Computed values

## Mn1 Ni1 Se3 (space group R-3)
optB88-vdW results
remark: not the ground state; doubtful: it includes the strain energy of another functional's geometry
energy of mixing from Ni2Se3 and Mn2Se3 in the R-3 structure: 30.29 meV/atom